r²SCAN gives Cs2 F6 Ir1 (P-3m1, no. 164) a mean on-site interatomic force constant (IFC) for Cs of 35 N/m, a mean on-site interatomic force constant (IFC) for Ir of 798 N/m and a mean on-site interatomic force constant (IFC) for F of 113 N/m.
r²SCAN gives Eu3 F10 Rb1 (Fm-3m, no. 225) a mean on-site interatomic force constant (IFC) for Rb of 34 N/m, a mean on-site interatomic force constant (IFC) for Eu of 255 N/m and a mean on-site interatomic force constant (IFC) for F of 88 N/m.